Simulation summary

Pb₂Cs₂Br₃I₃ (Cmmm) by LAK (remark: doubtful: it includes the strain energy of another functional's geometry) → formation energy from the elements -1.49 eV atom⁻¹